## Mn2Pd5Au5 in #12, (31-3)-oriented surface
r2SCAN+rVV10 results
workfunction: 5.02 eV

## MgPtAl2 in #63, (130)-oriented surface
r²SCAN results
workfunction: 4.23 eV

## C15 CaNi2 in #227, (111)-oriented surface
r²SCAN results
workfunction: 2.70 eV

## In7Ga25O48 in #8, spin-paired calculation
B3LYP results
mean atomic volume: 12.1 Å³/atom

## Hf2Nb2C3 in #12
GGA-PBEsol results
volumetric mass density: 10.45 g/cm³
E_hull (compound itself excluded from the hull): -2 meV per atom
density of states at the Fermi level: 0.31 per eV per atom

## ZrSnTe4 in #36, temperature: 300, doping: 20
r²SCAN results
Fermi surface complexity factor at 300 K for an electron concentration of 10²⁰ cm⁻³: 2.4
n-type PF_best/PF_worst at 300 K and the optimal doping for the best axis: 3.8
p-type N_v*K* at 300 K and a carrier density of 10²⁰ cm⁻³: 0.8
ratio of the maximum p-type power factor along the best axis to the worst-axis power factor at the same carrier concentration and 300 K: 2.9

## Ta4N5 in #87, He interstitial (He_i)
r²SCAN results
binding energy for single-He insertion: -1.10 eV
lattice volume expansion due to a single helium interstitial: 1.7 Å³
M_tot(host cell + one He atom) − M_tot(host cell): 0.00 μB

## LaNb3O9 in C2/m
HSE results
calculated SOC-corrected band gap: 3.32 eV
volumetric mass density: 5.14 g/cm³
E_hull (compound itself excluded from the hull): 18 meV per atom
experiment: LaNb3O9 (perovskite): band gap 3.22 eV

## Mg5SeS4 in #139
a calculation of effective masses (r2SCAN on HSE06's structure, without spin-orbit coupling) results
VB1–VB2 splitting at the VBM: 0.00 eV

## Mg3In2S6 in #146
r²SCAN results
calculated min. direct gap: 2.09 eV

## Na2W2O7 in Cmc21
DD-r2SCANH with spin-orbit coupling results
offset of the lowest direct gap above the band gap computed with DD-r²SCANH: 0.27 eV

## Zr6N5 in #12
r²SCAN results
volumetric mass density: 7.06 g/cm³
E_hull (compound itself excluded from the hull): 0 meV per atom
E_coh per atom: 7.07 eV per atom
density of states at the Fermi level: 0.38 per eV per atom